r2SCAN run on amorphous oxide with a metal composition of In:Ga:Zn = 1:3:2, Zn atom (bonded to 3 O; to 4 O without the defect; 2.40 Å from the defect) at an O vacancy with one H 3.6 Å away (charge -1; as H on metal; the missing O was bonded to 1 Ga and 3 Zn; the metals nearest to the vacant site are Zn at 1.2 Å, Ga at 1.6 Å, Zn at 2.4 Å, Ga at 3.0 Å and Ga at 3.5 Å) (remark: such values missed their lab check; a learned potential made the glass; metals trap two of the electrons, and in HSE06 such forms are almost never as stable as charge +1) finished: ⁶⁷Zn quadrupolar coupling constant C_Q = 35.9 MHz, quadrupolar asymmetry parameter ηQ = 0.39
HSE06 on r2SCAN geometries run on amorphous oxide with a metal composition of In:Ga:Zn = 1:3:6, Zn atom (bonded to 4 O; to 5 O without the defect; 2.58 Å from the defect) at an O vacancy with one H 4.0 Å away (charge -1; as H on metal; the missing O was bonded to 2 Ga and 2 Zn; the metals nearest to the vacant site are Ga at 1.3 Å, Zn at 1.8 Å, Zn at 2.0 Å, Zn at 3.1 Å and Ga at 3.6 Å) (remark: such values missed their lab check; a learned potential made the glass; metals trap two of the electrons, and in HSE06 such forms are almost never as stable as charge +1; includes a lasting rearrangement of the glass) finished: ⁶⁷Zn quadrupolar coupling constant C_Q = 30.1 MHz
LAK on r2SCAN geometries run on amorphous gallium-zinc oxide (1:1 Ga:Zn), Zn atom (bonded to 4 O; 3.90 Å from the defect) at an O vacancy (charge +2; the missing O was bonded to 2 Ga and 1 Zn; nearest metals Ga at 2.0 Å, Ga at 2.1 Å, Zn at 2.1 Å, Ga at 2.2 Å and Ga at 3.2 Å) (remark: such values missed their lab check; a learned potential made the glass; includes a lasting rearrangement of the glass) finished: ⁶⁷Zn quadrupolar coupling constant C_Q = 15.1 MHz
r2SCAN run on amorphous In-Ga-Zn oxide (In:Ga:Zn = 1:4:1), Zn atom (bonded to 5 O; 3.09 Å from the defect) at an O vacancy (charge 0; the missing O was bonded to 2 Ga; nearest metals Ga at 1.7 Å, Ga at 1.7 Å, Zn at 2.7 Å, Ga at 2.9 Å and Zn at 3.1 Å) (remark: such values missed their lab check; a learned potential made the glass; the sign means little, as η is near 1) finished: ⁶⁷Zn quadrupolar coupling constant C_Q = -9.0 MHz, quadrupolar asymmetry parameter ηQ = 0.99
LAK on r2SCAN geometries run on amorphous Ga-Zn oxide (Ga:Zn = 1:5), Zn atom (bonded to 4 O at 1.93 to 2.09 Å), defect-free, quenched sample 4 (remark: such values missed their lab check; a learned potential made the glass) finished: ⁶⁷Zn quadrupolar coupling constant C_Q = 27.4 MHz
r2SCAN with semicore states run on amorphous In-Ga-Zn oxide (In:Ga:Zn = 2:1:3), Zn atom (bonded to 4 O at 1.90 to 2.06 Å), defect-free, quenched sample 3 (remark: such values missed their lab check; a learned potential made the glass) finished: ⁶⁷Zn quadrupolar coupling constant C_Q = 39.4 MHz
r2SCAN run on amorphous In-Ga-Zn oxide (In:Ga:Zn = 1:2:1), Zn atom (neighbours O at 1.85, 1.86 and 1.92 Å; nearest metal Ga at 3.00 Å; 3.15 Å from the defect) at interstitial H (charge +1; as a hydroxyl; nearest metals Ga at 2.5 Å, In at 2.7 Å, In at 3.0 Å, Zn at 3.0 Å and Ga at 3.1 Å) (remark: such values missed their lab check; a learned potential made the glass) finished: ⁶⁷Zn quadrupolar coupling constant C_Q = 54.0 MHz, quadrupolar asymmetry parameter ηQ = 0.37
LAK on r2SCAN geometries run on amorphous indium-zinc oxide (1:2 In:Zn), Zn atom (bonded to 5 O; to 4 O without the defect; 3.44 Å from the defect) at interstitial H (charge -1; as H on metal; nearest metals In at 1.8 Å, Zn at 1.9 Å, Zn at 2.1 Å, In at 2.9 Å and In at 2.9 Å) (remark: such values missed their lab check; a learned potential made the glass; usually not the lowest form at this charge) finished: ⁶⁷Zn quadrupolar coupling constant C_Q = -18.5 MHz
r2SCAN run on amorphous indium-zinc oxide (2:1 In:Zn), Zn atom (bonded to 4 O; 2.66 Å from the defect) at an O vacancy holding one H (charge -1; as H on metal; the missing O was bonded to 3 In and 1 Zn; nearest metals In at 1.8 Å, In at 2.3 Å, Zn at 2.7 Å, In at 3.7 Å and In at 3.8 Å) (remark: such values missed their lab check; a learned potential made the glass; it may ionize in a larger cell; metals trap two of the electrons, and in HSE06 such forms are almost never as stable as charge +1) finished: ⁶⁷Zn quadrupolar coupling constant C_Q = 38.2 MHz, quadrupolar asymmetry parameter ηQ = 0.89
LAK on r2SCAN geometries run on amorphous indium-zinc oxide (1:5 In:Zn), Zn atom (bonded to 3 O and 1 H; to 4 O without the defect; 1.78 Å from the defect) at an O vacancy holding one H (charge -1; as H on metal; the missing O was bonded to 4 Zn; nearest metals Zn at 1.9 Å, Zn at 1.9 Å, Zn at 2.0 Å, Zn at 2.5 Å and In at 3.0 Å) (remark: such values missed their lab check; a learned potential made the glass; it may ionize in a larger cell; metals trap two of the electrons, and in HSE06 such forms are almost never as stable as charge +1) finished: ⁶⁷Zn quadrupolar coupling constant C_Q = 23.1 MHz
LAK on r2SCAN geometries run on amorphous oxide with a metal composition of In:Ga:Zn = 2:1:2, Zn atom (bonded to 4 O; 3.88 Å from the defect) at interstitial H (charge -1; as a hydroxyl; nearest metals Zn at 2.5 Å, In at 2.8 Å, In at 3.0 Å, In at 3.1 Å and Zn at 3.2 Å) (remark: such values missed their lab check; a learned potential made the glass; metals trap two of the electrons, and in HSE06 such forms are almost never as stable as charge +1) finished: ⁶⁷Zn quadrupolar coupling constant C_Q = -18.7 MHz
r2SCAN run on am-InGaZnO4, Zn atom (bonded to 4 O; 3.03 Å from the defect) at an O vacancy holding one H (charge -1; as H on metal; the missing O was bonded to 3 In and 1 Zn; nearest metals In at 2.1 Å, In at 2.1 Å, In at 2.4 Å, Zn at 2.4 Å and Zn at 3.0 Å) (remark: such values missed their lab check; a learned potential made the glass; it may ionize in a larger cell; metals trap two of the electrons, and in HSE06 such forms are almost never as stable as charge +1) finished: ⁶⁷Zn quadrupolar coupling constant C_Q = -15.4 MHz, quadrupolar asymmetry parameter ηQ = 0.79